Computed values

Formula & Space group & Functional & Result \\
\hline
IrAg2Ni & I4/mmm & PET-OMat-S (machine-learned potential) & elastic constant C44 57.36 GPa; Poisson's ratio (Hill average) 0.421 \\
cubic antiperovskite Ba₃SnO & - & mBEEF & formation energy -1.58 eV per atom \\